First-principles data

formula, space group, measured, theory, remark, result
GaCuCl4, "P2/m, monoclinic", -, PET-OMAD-S+D3(BJ) (machine-learned potential), without LO-TO splitting, top zone-centre optical mode 310 cm-1
PdTe2, Pa-3, "PdTe2 (P-3m1): formation enthalpy -75.75 kJ/mol, or -0.2617 eV/atom (298.15 K, solution calorimetry)", DFT-LDA, doubtful: it includes the strain energy of another functional's geometry, formation energy -0.3 eV atom⁻¹